First-principles data

Task: estimate the r²SCAN on r²SCAN+rVV10 geometries result for a C atom (bonded to 3 H and N; one of 8 alike) of intact adsorbed Hf(NMe2)4 on amorphous HfO2 with 6.7 OH per nm² (coverage 0.84 per nm²) (remark: one small patch, and a learned potential made the glass; at best metastable, as a reacted form is lower; a bond of the surface opens).
Answer: ground-state partial charge on C from Bader analysis 0.37 e, q$_{Bader}$(C) with the core hole (hole charge included) -0.74 e, ΔN$_{Bader}$ of the adsorbate (core-hole state minus ground state, overestimates charge transfer) 0.12 and initial-state C 1s CLS range over like atoms (max − min) 0.57 eV

Q: What does ωB97M-V//ωB97X-D3(BJ) give for V⁺ production in the gas phase through e⁻ + VO → V⁺ + O + 2e⁻ (remark: not checked against measurements; unsure, as CCSD(T) disagrees)?
A: The thermodynamic energy threshold E$_{thr}$ at 0 K is 12.68 eV.

Q: What does BEEF-vdW on rescaled rev-vdW-DF2 geometries give for a substitutional C impurity at a lattice site 2.1 Å beneath the (0001) surface of Ru (optimized geometry has C off its nominal site) (remark: the same calculation in rev-vdW-DF2 missed its lab check on pure metals)?
A: The E$_{sub}$ (C from CH$_4$(g) − 2 H$_2$(g), Ru to Ru(s)) is 4.08 eV and the E$_{segr}$ from a like site at 4.2 Å depth to this site (negative if exothermic) is -0.43 eV.

Task: estimate the r²SCAN+rVV10 result for the etch step (*Si)2SiF2 + HF(g) + H2O(g) → (*Si)SiF3 + *SiH + H2O(g) (HF breaking the Si-Si back bond, with H2O as the proton's relay; once the site has reacted with 1 HF) on H-terminated Si$_{0.5}$Ge$_{0.5}$(100)-(2×1) with one H per dimer atom (Si site with initial bond lengths Si–F 1.60 and 1.61 Å, Si–Si 2.34 and 2.35 Å, cleavage of the 2.35 Å bond, 1.22 nm² surface cell) (remark: its k-points omit Γ, so the gap may be too wide; one random arrangement of the alloy).
Answer: lowest unoccupied eigenvalue of the reacted slab, referenced to the vacuum level, with no gas-phase products present -3.55 eV

Task: estimate the RPBE result for a V$_\text{Si}$ center in LuSi (lutetium silicide) in Cmcm, no. 63 (remark: the same calculation in r2SCAN missed its lab check on diffusion in compounds).
Answer: migration energy E$_m$ (∥ c) 0.77 eV and Q∥c (formation plus migration), stoichiometric crystal at 300 °C 2.62 eV

Task: estimate the HSE06 on r²SCAN+rVV10 geometries result for Pca2₁ Hf$_{0.5}$Zr$_{0.5}$O$_2$ with 6.25% Lu on cation sites, compensated by vacancies on 1.56% of O sites (stress-free, one Hf$_{15}$Zr$_{15}$Lu$_2$O$_{63}$ SQS, homogeneous ferroelectric reversal, oxygen shifting across the cation planes via the Pbcm phase) (remark: not checked against measurements).
Answer: polarisation switching barrier 181.6 meV per formula unit

Q: What does HSE give for a Se$_\text{Si}$-V$_\text{Si}$ pair in Si-I (N↑ − N↓ equivalent to 2 μB at q = 0 and 1 μB at q = -1) (remark: the spin is unsure; such values missed their lab check)?
A: The E(q = 0, R$_{eq}$ of q = -1) − E(q = 0, R$_{eq}$ of q = 0) is 0.20 eV, the Huang–Rhys factor on the q = 0 potential energy surface, starting from the q = -1 structure is 11, the effective mode energy in charge state 0, one-dimensional 0/-1 configuration coordinate is 18 meV, the E(q = -1, R$_{eq}$ of q = 0) − E(q = -1, R$_{eq}$ of q = -1) is 0.17 eV, the Huang–Rhys factor on the q = -1 potential energy surface, starting from the q = 0 structure is 9.9 and the effective mode energy in charge state -1, one-dimensional 0/-1 configuration coordinate is 17 meV.

Q: What does r²SCAN+rVV10 with HSE06 band edges give for a H$_\text{Te}$ center in sphalerite ZnTe (remark: this method missed its lab check)?
A: The maximum stable charge state is 1 e and the lower end of the stable charge-state range is -2 e.

Q: What does r²SCAN+rVV10//rev-vdW-DF2 give for the surface reaction CCHCHCHCHC(ads) + O(ads) → CCHCHCCHC(ads) + OH(ads) on Rh(111) (remark: not checked against measurements; the slab's lower magnetic state isn't used)?
A: The reaction energy at infinite separation of the adsorbed species is 0.37 eV.

Q: What does rev-vdW-DF2 give for the OH* adlayer on TiSi(210) (Si termination, b < c < a) (slab area 0.97 × 10⁻¹⁴ cm² per cell) (remark: not checked against measurements; the surface itself rearranges)?
A: The ΔE$_f$ per adsorbate at 16.4 nm^-2 vs. H$_2$O(g) and H$_2$(g), mean is -0.88 eV.

Task: estimate the PBEsol on r²SCAN geometries result for an Ge atom occupying an Ta site in amorphous TaN (mean of the per-site values) (remark: not checked against measurements; a learned potential made the glass; some hops don't start from their lowest state; some hops end in hardly any well; the glass settled further at some sites; some hops differ from the host atom's; sites were chosen for an easy hop of the host's atom).
Answer: E$_a$(vacancy hop) − E$_a$(Ta self-hop), from barrier difference minus vacancy binding -1.33 eV

Task: estimate the harmonic transition-state theory on optB88-vdW//rev-vdW-DF2 result for *H$_2$O + *I → *HI + *OH on the mixed Al/Co-terminated CoAl(110) surface (remark: the same calculation in rev-vdW-DF2 missed its lab check on barriers).
Answer: log10 k$_{fwd}$ (s⁻¹ per site, unit coverages) at 200 °C -0.9, log10 k$_{fwd}$ (s⁻¹ per site, unit coverages) at 300 °C 1.3, log10 k$_{fwd}$ (s⁻¹ per site, unit coverages) at 400 °C 2.9 and log10 k$_b$ (s⁻¹ per site, unit coverages) at 300 °C 10.4

Q: What does r²SCAN give for an O atom (bonded to 1 In and 2 Ga at 1.82 to 2.08 Å) in amorphous indium gallium oxide with an atomic In:Ga ratio of 1:2 (undefected host, quenched structure no. 2) (remark: such values missed their lab check; a learned potential made the glass)?
A: The ¹⁷O quadrupolar coupling constant C_Q is 4.86 MHz and the asymmetry parameter η of the electric field gradient tensor is 0.38.

Task: estimate the r²SCAN + Landauer transport result for the (312) twin boundary in MnP-type NiSi (remark: this method missed its lab check on pure metals' clean boundaries; a lower structure may exist).
Answer: resistance-area product 2.43 fΩ m², electron reflection coefficient R (mean) 60.6 % and Landauer conductance divided by cross-sectional area 0.2497 ×10¹⁵ S/m²

Q: What does PBEsol + Boltzmann transport with a constant mean free path give for Ta$_3$B$_2$ (tantalum boride) in P4/mbm, no. 127 (DFT-r2SCAN optimised crystal structure) (remark: the same calculation in r2SCAN missed its lab check)?
A: The n$_H$(295 K) from the magnitude of the mean Hall coefficient is 2.38 ×10²² cm⁻³ and the Hall mobility at 295 K normalized to a 1 nm mean free path is 1.79 cm²/(V s).

Task: estimate the harmonic transition-state theory on rev-vdW-DF2 result for the elementary step SiF$_4$* + * → SiF$_3$* + F* on TaSi$_2$(10$\bar{1}$2) with Si termination (remark: this method missed its lab check on barriers).
Answer: log10 of the forward rate coefficient in s⁻¹ at 200 °C 4.9, log10 of the forward rate coefficient in s⁻¹ at 300 °C 6.1, log10 of the forward rate coefficient in s⁻¹ at 400 °C 6.9, log10 k$_b$ (s⁻¹ per site, unit coverages) at 300 °C 3.9 and base-10 logarithm of the reactive sticking coefficient at 300 °C -7.1

Q: What does B3LYP-D4/C-PCM give for the second intermediate formed during Si–N scission of Si(OH)$_3$-NHSiH$_3$ (Si3N4 cluster model) by aqueous NH$_3$ (3 further explicit waters, etchant at 1 mol/L, associative path; at this point: adduct)?
A: The length of the Si–N bond to the leaving group is 2.032 Å.

Task: estimate the RPBE ΔSCF on r²SCAN+rVV10 geometries result for a Mo atom (bonded to 2 O and 2 Cl, and to Ni of the surface) of intact adsorbed MoO2Cl2 on clean (110) surface of NiAl (surface coverage 1.08 nm⁻²) (remark: its lab check passed, but had no case like this; its calibration, in a metal, may not carry over; less sure for a transition metal in a compound).
Answer: Mo 3d5/2 XPS peak position on a Fermi-referenced binding-energy scale calibrated with one measured line 229.11 eV

Task: estimate the r²SCAN+rVV10 result for a free-standing (001) film of 6 cation layers cut from polar orthorhombic (Pca21) HfO2 (polar axis c, 1×2 cell, with 2 × (OH⁻ added on the positive face and H⁺ added on the negative face), doped with 1 Al for Hf and 1 F for O per 52 Å² cell, dopants in the outermost cation layer at the polarization's negative face) (remark: this method missed its lab check).
Answer: segregation energy E$_{seg}$ relative to the slab centre (negative = favourable) -1.666 eV per Al

Q: What does PBEsol on HSE06 geometries give for the model's 2 Hf atoms bonded to eight O in the amorphous HfO2 in a stack of a-HfO$_2$/a-SiO$_2$ stack (remark: atoms' shifts narrowly missed their lab check; one small model of the interface; the frozen core made Hf's shifts 21% too large in test molecules)?
A: The mean Hf 4f chemical shift (initial state) from the average binding energy in the bulk-like region of the amorphous HfO$_2$ is 0.39 eV, the minimum initial-state ΔBE(Hf 4f) vs. mean line in the a-HfO$_2$ interior is 0.29 eV and the maximum initial-state Hf 4f XPS chemical shift, measured from the mean peak position inside the amorphous HfO$_2$ is 0.49 eV.

Task: estimate the B3LYP-D4/C-PCM result for the second transition state in the aqueous cleavage of the Si-O bond of Si((CH2)3NH2)(OH)2-OSiH3 (a cluster model of a low-k film or a silane's monolayer) by HF with H3O⁺ (3 further explicit waters, etchant at 1 mol/L, its parts already together, associative path; at this point: H transfer).
Answer: length of the Si–O bond to the leaving group 1.883 Å and absolute value of the imaginary frequency 589 1/cm

Q: What does DD-PBE0 on HSE06 geometries give for a Si$_\text{Ga}$-V$_\text{In}$ pair in InGaZnO$_4$ (indium gallium zinc oxide) in P2/m, no. 10 (Ga and Zn ordered in rows, charge -1, spin 1/2, on the In site with 6 O at a mean 2.19 Å, about C1 symmetry, nucleus: Zn with 5 O at 1.96 to 2.18 Å, 2.02 Å from the atom with the most spin) (remark: the isotropic part lacks core polarization)?
A: The ⁶⁷Zn Fermi contact parameter a is -19.7 MHz and the axial component (A∥ − A$_{iso}$)/2 of the ⁶⁷Zn hyperfine tensor is 2.02 MHz.

Task: estimate the LAK on r²SCAN geometries result for an In atom (bonded to 4 O; 3.71 Å from the defect) at an O vacancy holding one H (charge +1; as H on metal; the missing O was bonded to 3 In; nearest metals In at 2.1 Å, In at 2.3 Å, In at 2.5 Å, In at 3.1 Å and In at 3.2 Å) in amorphous In-Zn oxide (In:Zn = 5:1) (remark: such values missed their lab check, which had only other elements; a learned potential made the glass).
Answer: ¹¹⁵In NQCC (C_Q) -142 MHz

Task: estimate the RPBE//r²SCAN+rVV10 result for the reaction H2 → H* + H* on Ir (111), bare (1.02 nm² of surface per supercell) (remark: not checked against measurements).
Answer: energy change of reaction from isolated reactants to adsorbed products -0.47 eV

Q: What does ωB97M-V/SMD//B3LYP-D4 with 12 explicit outer waters and a learned potential's vibrations give for the aqueous conversion of [Sn(HO2)(OH)4(H2O)]⁻ (octahedral, singlet, ligand bound by 1 O, protonated at O) to [Sn(H2O2)(OH)5]⁻ (octahedral, singlet, ligand bound by 1 OH, protonated at O and coordinated O) (balanced by liquid water; ligand, in any protonation state: peroxide) (remark: not checked against measurements; unsure by about 10 kJ/mol)?
A: The Gibbs energy change under standard-state conditions at 25 °C is 9.0 kJ/mol.

Q: What does r²SCAN+rVV10 give for the band of the N-H stretch of weakly hydrogen-bonded NH bonded to two Si (one mode per cell) at the reacting site after the step N-MoF5* + NH3 → N-MoF4(NH2)* + HF (earlier: MoF6 binds at N-H and loses F as HF; one surface proton had also moved) on β-Si$_3$N$_4$(0001) with NH$_2$ and NH coverages of 6.0 and 6.0 nm⁻² (computational cell 1.5 nm² in area) (remark: the product may have lower forms)?
A: The d$_{avg}$ of the bonds involved in the stretching mode is 1.018 Å, the Cartesian force constant of the bonded pair projected onto the bond axis is 39.6 eV/Å² and the d$_{HB}$(H···F) is 2.25 Å.

Q: What does harmonic transition-state theory on r²SCAN+rVV10//rev-vdW-DF2 give for the reaction CH3C(CH2)(CH3)N* → CH3C(CH3)N* + CH2* on Mo(321) (remark: the same calculation in rev-vdW-DF2 missed its lab check on barriers)?
A: The log10 of the forward rate coefficient in s⁻¹ at 200 °C is 5.6, the log10 of the forward rate coefficient in s⁻¹ at 300 °C is 7.1, the log10 of the forward rate coefficient in s⁻¹ at 400 °C is 8.1 and the log10 k$_b$ (s⁻¹ per site, unit coverages) at 300 °C is 6.2.

Task: estimate the RPBE result for a substitutional vanadium impurity in fcc Cu (remark: the same calculation in PBEsol missed its lab check).
Answer: relaxation volume 3.5 Å^3, slope of the defect formation energy versus biaxial strain in the (111) plane (tensile positive) -36 meV/% and strain derivative of the defect formation energy under uniaxial tension along [100] -5 meV/%

Task: estimate the r²SCAN-D4//ωB97X-D3(BJ) result for the gas-phase dissociative electron attachment e⁻ + SnH2(C2H4) → SnH(C2H4)⁻ + H (remark: not checked against measurements).
Answer: thermodynamic energy threshold E$_{thr}$ at 0 K 1.21 eV

Q: What does transition-state theory on r²SCAN+rVV10 give for the reaction Si-N + H2S → Si-SH + H-N of one molecule with one Si-N bond in hydrogenated amorphous silicon carbonitride (SiCN:H) with 39% H (modelled as Si36N22C28H54) (at one 1.73 Å bond picked as typical, with the attacked Si bonded to 2 N and 2 C, and the leaving N to 1 H and 2 Si at angles of 121° and 123° to the bond) (remark: not checked against measurements; the glass is a bond-switching model; the attacked bond doesn't fully break; no tunnelling or back reaction)?
A: The base-10 logarithm of the ZPE-inclusive rate prefactor in s⁻¹ at 25 °C is 11.8, the log10(k/s⁻¹) at 400 °C, with the molecule already next to the bond is -1.5, the log10 of the reaction rate per bond in s⁻¹ at 400 °C, in equilibrium with the gas at 1 bar is -7.5, the base-10 logarithm of the ZPE-inclusive rate prefactor in s⁻¹ at 400 °C is 12.2, the log10(k/s⁻¹) at 900 °C, with the molecule already next to the bond is 4.4 and the log10 of the reaction rate per bond in s⁻¹ at 900 °C, in equilibrium with the gas at 1 bar is -2.1.

Task: estimate the rev-vdW-DF2 result for an adatom of Ag on free-standing monolayer h-BN.
Answer: q at E$_F$ = E$_{VBM}$ + E$_g$/2 0.00 e

Task: estimate the B2GP-PLYP-D3(BJ)//ωB97X-D3(BJ) result for the gas-phase dissociative ionization e⁻ + Ti(NH2)2(NMe2)2 → Ti(NH2)2(NMe2)⁺ + NMe2 + 2 e⁻ (remark: not checked against measurements).
Answer: thermodynamic energy threshold E$_{thr}$ at 0 K 9.31 eV